{"formula": "HfN4Zr4", "sg": "I4/m, tetragonal", "case": "Bi on the Hf site (BiHf), on 1 of 4 sublattice sites", "xc": "PET-OMAD-S (machine-learned potential)", "ΔE_sub [eV]": 4.76}